First-principles data

When W15Mo16Fe in F-43m is calculated with GGA-PBEsol, the crystallographic density D_x is 14.66 g/cm3, the energy relative to the most stable decomposition products is 35 meV per atom and the DOS(E_F) is 0.49 per eV per atom.
When Ti18Si36As in Cm (spin polarisation off) is calculated with r2SCAN meta-GGA, the crystallographic density D_x is 4.09 g/cm3, the E_coh per atom is 5.08 eV atom⁻¹ and the DOS(E_F) is 0.314 per eV per atom.
When YTi2N2 in Immm is calculated with r2SCAN meta-GGA, the crystallographic density D_x is 5.13 g/cm3, the energy relative to the most stable decomposition products is 38 meV per atom, the E_coh per atom is 6.23 eV atom⁻¹ and the DOS(E_F) is 0.54 per eV per atom.
We ran r2SCAN+rVV10 on SrRuGe in P4/nmm and found that its crystallographic density D_x is 6.36 g/cm3, its energy relative to the most stable decomposition products is 2 meV per atom, its E_coh per atom is 4.75 eV atom⁻¹ and its DOS(E_F) is 0.24 per eV per atom.
We ran r2SCAN+rVV10 on BiGaS3 in Ama2 and found that its crystallographic density D_x is 4.87 g/cm3, its energy relative to the most stable decomposition products is 43 meV per atom and its E_coh per atom is 3.55 eV atom⁻¹.
We ran r2SCAN meta-GGA on Sr2Ag6In in Cmcm and found that its crystallographic density D_x is 7.66 g/cm3, its energy relative to the most stable decomposition products is 40 meV per atom, its E_coh per atom is 2.81 eV atom⁻¹ and its DOS(E_F) is 0.36 per eV per atom.
When Mg3In5 in Cmmm is calculated with r2SCAN meta-GGA, the crystallographic density D_x is 5.72 g/cm3, the energy relative to the most stable decomposition products is 13 meV per atom, the E_coh per atom is 2.24 eV atom⁻¹ and the DOS(E_F) is 0.38 per eV per atom.
We ran r2SCAN+rVV10 on InGa7N8 in Cm and found that its crystallographic density D_x is 6.30 g/cm3, its energy relative to the most stable decomposition products is 29 meV per atom and its E_coh per atom is 4.50 eV atom⁻¹.